1. ZnAlNO (space group Pmc2₁): DFT-r2SCAN ε(0) 9
2. LiLu₂NbO₆ (space group R3): DFT-PBEsol ε(0) 17